Simulation summary

Crystal & System & Method & Remark & Base-10 logarithm of the equilibrium fractional coverage of the intact adsorbate at 250 °C, without reactions \\
\hline
amorphous SiO2 with 4.1 OH per nm² & tricarbonyl(trimethylenemethane)ruthenium adsorbed on a full inhibitor layer of benzoic acid (bound by PhCOOH + OH* → C7H5O2* + H2O; 3.4 per nm²), less one molecule per cell,, 1.45 nm² cell, gas at 10 Pa & transition-state theory on ωB97M-V//r2SCAN+rVV10 & not checked against measurements; one patch of a glass that a learned potential made; the slab has a lower form; with estimated vibrations & -5.9 \\